[LDA] ZrSi5N8 [I-4], +1.5% isotropic strain within the (001) plane (remark: doubtful): conduction-band effective mass = 1.31 mₑ
[LDA] RbAuSe [Cmcm], +4.5% biaxial strain in the (001) plane, other dimensions held: strain-induced change in total energy = 16.46 meV/atom, mean biaxial stress (tension positive) = 1.705 GPa
[HSE06@PBE] HfZrO4 [P-4m2], ε_[001] = +3.6%, uniaxial: theoretical E_g (direct) = 6.481 eV
[r²SCAN] CuZn2ScSe4 [I-42m]: theoretical E_g (direct) = 1.752 eV